Simulation summary

pristine NiSi(010) in the Pnma setting with b as the smallest lattice parameter, surface Ni atom (bonded to 4 Si, and to Ti of the adsorbate; 0.1 Å below the adsorbate-free surface's top heavy atom) beside intact adsorbed Ti(OMe)4, coverage 0.89 × 10¹⁴ cm⁻² / r2SCAN on r2SCAN+rVV10 geometries (remark: the thin slab distorts; the surface is metastable, as it has a lower form; partly dissociated, with a bond stretched by over 18%) / Bader charge of Ni (ground state): -0.80 e / Bader charge of Ni (with the core hole, counting its charge): -0.40 e